crystal; case; functional; remark; result
SiF2I2 adsorbed on Mo/Si-terminated tetragonal MoSi2(110); -; RPBE//rev-vdW-DF2; the same calculation in rev-vdW-DF2 missed its lab check; "adsorption energy (negative values indicate binding) -0.75 eV; formation energy referenced to gas-phase HF, SiH₄, HI and H₂ -4.12 eV"
(dimethylamino)trimethylsilane adsorbed on clean Re(0001); adsorbed without dissociation, 0.95/nm²; rev-vdW-DF2; the same calculation in r2SCAN+rVV10 missed its lab check; E_ads (negative for stable adsorption) -1.15 eV
Co(Me-amd)2 adsorbed on Si-terminated CoSi2(111) precovered with 8.1 H per nm²; 1.49 nm² cell, Me-amd: N,N'-dimethylacetamidinate; r2SCAN+rVV10//rev-vdW-DF2; "the same calculation in rev-vdW-DF2 missed its lab check on clean surfaces; it may split as it lands; the layer has a lower arrangement that the search missed; may be bound too weakly, as this method favours another spin"; adsorption energy (negative values indicate binding) -4.13 eV
I adsorbed as a single atom on θ-CuAl₂(001), Al-terminated, precovered with 19.2 H per square nanometre; lateral cell area: 1.46 nm²; rev-vdW-DF2; "this method missed its lab check on clean surfaces; the layer rearranges into a higher form than its reference, and a lower one may exist"; "adsorption energy (negative values indicate binding) -2.61 eV; change in adsorption energy relative to the clean surface (positive = weaker binding) 0.24 eV"
I(ads) on NiSi₂(111) (Si termination, Cl precoverage 7.8 nm⁻²); lateral cell area: 1.15 nm²; rev-vdW-DF2; "this method missed its lab check on clean surfaces; the surface itself rearranges; the layer rearranges into a higher form than its reference, and a lower one may exist"; "adsorption energy (negative values indicate binding) -1.03 eV; change in adsorption energy relative to the clean surface (positive = weaker binding) 1.48 eV"
MgCp2 adsorbed on fluorinated rutile SnO2(110), with 4.7 terminal F and 4.7 bridging F per nm²; adsorbed without dissociation, 0.78/nm²; RPBE-D3//r2SCAN+rVV10; "not checked against measurements; partly dissociated, with a bond stretched by over 18%; the gap nearly closes, so it's sensitive to the cell and method; depends on the slab's thickness; at best metastable, as a reacted form is lower in r2SCAN+rVV10"; E_ads (negative for stable adsorption) -2.36 eV
MoO2Br2 adsorbed on Si-terminated Mo3Si(110) precovered with 11.8 O per nm²; 1.35 nm² cell; r2SCAN+rVV10//rev-vdW-DF2; "the same calculation in rev-vdW-DF2 missed its lab check on clean surfaces; the surface itself rearranges; the layer rearranges into a higher form than its reference, and a lower one may exist; the layer has a lower arrangement that the search missed"; adsorption energy (negative values indicate binding) -2.86 eV
SiCl₄ on the Co/Si-terminated CoSi(100) surface at an initial Si adatom coverage of 13.7 nm⁻²; lateral cell area: 1.17 nm²; RPBE//rev-vdW-DF2; the same calculation in rev-vdW-DF2 missed its lab check on clean surfaces; adsorption energy (negative values indicate binding) 0.24 eV